Compound	Space group	Theory	Remark	Total energy with respect to the P4/mmm structure [meV per atom]
In₃Sc₅	I4/mmm	r2SCAN	doubtful: it includes the strain energy of another functional's geometry	-6.42
FePt	Pm-3m	MEAM (force field)	not the ground state	256.1